At the DFT-PBEsol level, AgBS2 (I-42d) shows a heat of formation of -0.30 eV per atom.
At the DFT-HSE06 level, CuAuCa2P2 (P-6m2) shows a heat of formation of -0.93 eV per atom.
At the r2SCAN+SOC level, Zr2W3Al (R-3m) shows a heat of formation of -0.17 eV per atom.
At the DFT-HSE06 level, Zn5HgS3Se3 (P3m1) shows a heat of formation of -0.79 eV per atom.
At the r2SCAN+rVV10 level, TiNbGe (I4/mmm) shows a heat of formation of -0.60 eV per atom.
According to DFT-HSE06, SnCuAg (I4mm) has a heat of formation of 0.07 eV per atom.
At the DFT-PBEsol level, Tl2PdF6 (Fm-3m) shows a heat of formation of -1.60 eV per atom.
According to PET-OMat-S (machine-learned potential), Sr4Ba2Se3Te3 (C2/m) has a heat of formation of -1.89 eV per atom.
According to PET-MAD-S 1.6 (machine-learned potential), Na5H4F (R-3m) has a heat of formation of -0.81 eV per atom.
According to DFT-HSE06, V3TiC4 (Pmm2) has a heat of formation of -0.08 eV per atom.
According to TPSS, Al3Pt (Pm-3m) has a heat of formation of -0.45 eV per atom.
According to LAK, SnHg2GeP4 (I-4) has a heat of formation of 0.11 eV per atom.